{"compound": "Na2N", "space_group": "I4/mmm", "method": "rev-vdW-DF2", "mass per unit volume [g cm⁻³]": 1.43, "E_hull (compound itself excluded from the hull) [meV per atom]": 57, "density of states at the Fermi level [per eV per atom]": 0.49}
{"compound": "ZnHgRbF6", "space_group": "P4_2/mmc", "method": "r2SCAN", "mass per unit volume [g cm⁻³]": 5.29, "E_hull (compound itself excluded from the hull) [meV per atom]": 44, "cohesive energy [eV per atom]": 2.99, "density of states at the Fermi level [per eV per atom]": 0.29}
{"compound": "Ni3GaO7", "space_group": "P-1", "method": "r2SCAN", "mass per unit volume [g cm⁻³]": 5.35, "cohesive energy [eV per atom]": 4.50}
{"compound": "GaMnO3", "space_group": "Pmma", "method": "r2SCAN", "mass per unit volume [g cm⁻³]": 5.21, "E_hull (compound itself excluded from the hull) [meV per atom]": 11, "cohesive energy [eV per atom]": 4.99}
{"compound": "Cd2GeTe4", "space_group": "I-4", "method": "r2SCAN+rVV10", "mass per unit volume [g cm⁻³]": 5.84, "E_hull (compound itself excluded from the hull) [meV per atom]": 5, "cohesive energy [eV per atom]": 2.70}
{"compound": "Re2Mo4TaHf5", "space_group": "Amm2", "method": "r2SCAN", "mass per unit volume [g cm⁻³]": 13.75, "E_hull (compound itself excluded from the hull) [meV per atom]": 38, "cohesive energy [eV per atom]": 6.66, "density of states at the Fermi level [per eV per atom]": 0.53}
{"compound": "Pr2AlGe4", "space_group": "Pnma", "method": "PBEsol", "mass per unit volume [g cm⁻³]": 6.63, "density of states at the Fermi level [per eV per atom]": 0.32}
{"compound": "SrO3", "space_group": "Aea2", "method": "r2SCAN", "mass per unit volume [g cm⁻³]": 3.95, "E_hull (compound itself excluded from the hull) [meV per atom]": 71, "cohesive energy [eV per atom]": 4.09}